Calculated properties

With ωB97X-D3(BJ), we obtain for the addition reaction Ir(acac)(g) + NH3(g) → IrH(acac)(NH2)(g) (acac: acetylacetonate) a partial charge on the product's iridium atom (Hirshfeld scheme) of 0.17 e.

Calculations on the oxidative addition reaction IrCl(CO)3 + SiH4 → IrH(SiH3)Cl(CO)3 in the gas phase with ωB97X-D3(BJ) yield a partial charge on the product's iridium atom (Hirshfeld scheme) of 0.05 e.

With ωB97X-D3(BJ), we obtain for the gas-phase oxidative addition Ir(EtCp) + H2O → IrH(EtCp)(OH) a partial charge on the product's iridium atom (Hirshfeld scheme) of 0.15 e.

With ωB97X-D3(BJ), we obtain for the oxidative addition reaction Ir(acac)(CO)2 + SiH4 → IrH(SiH3)(acac)(CO)2 in the gas phase (acac: acetylacetonate) a partial charge on the product's iridium atom (Hirshfeld scheme) of 0.13 e.

Calculations on the oxidative addition reaction IrCl(CO)2 + H2O → IrH(OH)Cl(CO)2 in the gas phase with ωB97X-D3(BJ) yield a partial charge on the product's iridium atom (Hirshfeld scheme) of 0.25 e.

With ωB97X-D3(BJ), we obtain for the oxidative addition reaction Ir(acac)(CO) + SiH2Cl2 → IrH(SiHCl2)(acac)(CO) in the gas phase (acac: acetylacetonate) a partial charge on the product's iridium atom (Hirshfeld scheme) of 0.13 e.

With ωB97X-D3(BJ), we obtain for the conversion of Ir(acac)(CO)2 to Ir(C2H5)(acac)I(CO)2 by vapor-phase oxidative addition of CH3CH2I (acac: acetylacetonate) (remark: the path may end in a higher isomer of the product) a partial charge on the product's iridium atom (Hirshfeld scheme) of 0.27 e.